Simulation summary

At the r²SCAN+rVV10 level, HfTaNbC₃ [#164] shows a mean density of states in a window of roughly ±0.4 eV centred on E_F of 0.289 states/eV per atom.

According to LDA, HfTaPd10 [C2/m] has a mean density of states in a window of roughly ±0.4 eV centred on E_F of 0.537 states/eV per atom.

At the GGA-PBEsol level, L12 Ni₃Co shows a mean density of states in a window of roughly ±0.4 eV centred on E_F of 1.373 states/eV per atom, a spin polarisation near the Fermi level of -72.76 % and a largest local spin magnetic moment μ_spin of 1.700 Bohr magnetons. In experiments on Ni3Co (Fm-3m), the ordered moment is 1.9 μB (for Co, neutron diffraction).

At the GGA-PBEsol level, MnZn₁₂ [#204] shows a mean density of states in a window of roughly ±0.4 eV centred on E_F of 0.406 states/eV per atom, a spin polarisation near the Fermi level of -8.92 % and a largest local spin magnetic moment μ_spin of 2.301 Bohr magnetons.

At the r²SCAN level, Y₃Zn₂Ga [#12] shows a mean density of states in a window of roughly ±0.4 eV centred on E_F of 0.669 states/eV per atom.

According to GGA-PBEsol, Hf₂Sb [#69] has a mean density of states in a window of roughly ±0.4 eV centred on E_F of 0.631 states/eV per atom and a highest Γ-point phonon frequency of the simulation cell of 211.6 1/cm.

According to vdW-DF-C09, YAuAgGa [Imm2] has a mean density of states in a window of roughly ±0.4 eV centred on E_F of 0.374 states/eV per atom.

According to r²SCAN+rVV10, ZrPt₆Si₄ [#187] (at the lattice parameters of ZrNi₆Si₄) (remark: doubtful: the average over energy may be far from the value at the Fermi level itself, and can even change the other way) has a mean density of states in a window of roughly ±0.4 eV centred on E_F of 0.314 states/eV per atom.

At the AM05 level, Ca₄La₄IrRu [#139] shows a mean density of states in a window of roughly ±0.4 eV centred on E_F of 0.965 states/eV per atom.

According to OFR2, ZrClBr₂ [#40] has a mean density of states in a window of roughly ±0.4 eV centred on E_F of 0.671 states/eV per atom.

At the HSE level, FePd₃ [#166] shows a mean density of states in a window of roughly ±0.4 eV centred on E_F of 0.373 states/eV per atom, a spin polarisation near the Fermi level of -36.61 % and a largest local spin magnetic moment μ_spin of 3.846 Bohr magnetons. Measurements on FePd3 (AuCu3 type, Pm-3m) find an ordered moment of 2.73 μB (for Fe, literature value, atomic order possibly incomplete).

At the LDA level, FeSn₂ [#69] shows a mean density of states in a window of roughly ±0.4 eV centred on E_F of 0.526 states/eV per atom and a largest local spin magnetic moment μ_spin of 1.947 Bohr magnetons. Experiment gives FeSn2 (C16 (CuAl2 type), I4/mcm) an ordered moment of 1.64 μB (for Fe, 5 K).

According to HSE, Nb₃V₃Ir₂ [#155] has a mean density of states in a window of roughly ±0.4 eV centred on E_F of 0.475 states/eV per atom, a highest Γ-point phonon frequency of the simulation cell of 341.5 1/cm and an alloy formation enthalpy from the Pm-3n parent compounds Nb₃Ir and V₃Ir of 50.09 meV atom⁻¹.

At the r²SCAN level, Sn₃Hg₂PbS₆ [#162] shows a mean density of states in a window of roughly ±0.4 eV centred on E_F of 0.263 states/eV per atom and a highest Γ-point phonon frequency of the simulation cell of 292.1 1/cm.

At the HSE12s+SOC level, Ti₄TaWAl₆ [#12] shows a mean density of states in a window of roughly ±0.4 eV centred on E_F of 0.505 states/eV per atom.

According to LDA, Ba₂Mn₂FeCoP₄ [#21] has a mean density of states in a window of roughly ±0.4 eV centred on E_F of 0.800 states/eV per atom.